DFT results

PBEsol run on Al3Mo2Cu (space group P4/mmm) finished: cell volume per atom = 14.7 A^3/atom
PBEsol+DMFT run on TiTe3 (space group No. 123), (110) biaxial strain, ε = +1% finished: maximum long-time d-shell magnetic moment in the paramagnetic phase = 1.941 μ_B, largest instantaneous d-shell magnetic moment = 2.208 μ_B, effective mass enhancement = 5.066
PBEsol run on Y3NbO7 (space group No. 63), (001) biaxial strain, ε = +1.6% (remark: doubtful) finished: electron band mass = 1.60 m₀
HSE06+D3(BJ) run on HoSCl (space group No. 59), +1.5% axial strain in the [001] direction finished: net spin moment = 1.33 μB/atom